Formula	System	Method	Remark	Binding energy (positive if bound) relative to interstitial H 2.3 Å into the amorphous SiO2 (Fermi level at the VBM of Si) [eV]	Binding energy (positive if bound) relative to interstitial H 2.3 Å into the amorphous SiO2 (Fermi level at mid-gap of Si) [eV]
an O vacancy with added H near the interface of SiO2 on Si(001)	1.1 Å into the amorphous SiO2 from interface 1	DFT (r2SCAN)	one site in one model; not checked against measurements	1.06	0.92